With PET-OMat-S (machine-learned potential), we obtain for BaCuCoF6 [C2] a lowest optical phonon at the zone centre (negative if imaginary) of 76.78 cm⁻¹.

Calculations on the (11-20) surface plane of CoCu2Al [R3m] (thickness t = 7.8 Å) with vdW-DF2 yield a work function of 4.56 eV.

Calculations on the (100) surface plane of CoTi2S4 [C2/m] (thickness t = 11.0 Å) with DFT-r2SCAN (remark: doubtful) yield a work function of 3.28 eV.

Calculations on Co2Pd3Ni [Cm] with DFT-r2SCAN yield a lattice constant a of 13.50 Å, a lattice constant b of 2.670 Å and a lattice constant c of 4.623 Å.

Calculations on CsRbSr2Cl6 [Cmmm] with DFT-HSE06 yield a bulk modulus of 21 GPa.

With r2SCAN+D3(BJ)-ATM+SOC, we obtain for the (001) surface plane of PdHg [P213] (thickness t = 10.4 Å) a calculated band gap of 0.00 eV.

With HSEsol, we obtain for the (001) surface of AuSn [Pnma] (8.3 Å film) a work function of 4.52 eV.

With r2SCAN+rVV10, we obtain for Au substituting for Ni (AuNi) (next to 2 Co, 3 Ni and 6 Si) in Co3Ni3Si4 [Pmm2] (1 in every 12 substituted) a density of states within about 0.4 eV of the Fermi level of 0.537 states/eV per atom, a spin polarisation near the Fermi level of -20.70 %, a net spin moment of the cell of 11.18 μB and a largest spin moment on one atom of 1.433 μB.

Calculations on the (110) surface of MgPtPdAl [F-43m] (8.7 Å film) with optB88-vdW yield a density of states within about 0.2 eV of the Fermi level of 0.358 states/eV per atom.

Calculations on Sb substituting for Te (SbTe) (site 1 of 2) in W2SSeTe2 [P3m1] (Sb doping level: 12.5%) with rev-vdW-DF2 yield a calculated gap between filled and empty levels of 0.000 eV.

Calculations on Hg3ZnSeTe3 [Pmm2] with DFT-HSE06 yield a formation energy of -0.36 eV per atom.

Calculations on the (110) surface plane of Ta2AuAl [P4mm] (thickness t = 10.1 Å) with HSEsol yield a density of states within about 0.2 eV of the Fermi level of 0.432 states/eV per atom.

Calculations on Sc substituting for Ti (ScTi) in TiRuPtAl [P4mm] (1 in every 8 substituted) with DFT (LDA) yield a density of states within about 0.4 eV of the Fermi level of 0.533 states/eV per atom.

With r2SCAN+D3(BJ), we obtain for Mo substituting for Ga (MoGa) in tetragonal AGS (1 in every 10 substituted) a calculated gap between filled and empty levels of 0.446 eV.

Calculations on Mg3Ir2CuIn3 [P-62m] with DFT-PBEsol yield a volume of 17.4 Å³ per atom.

Calculations on Co3Zn [P4/mmm] with LDA (VWN) yield a density of states within about 0.2 eV of the Fermi level of 1.220 states/eV per atom, a mean Fermi velocity of 2.497 10⁵ m/s, a spin polarisation near the Fermi level of -67.32 % and a largest spin moment on one atom of 1.639 μB.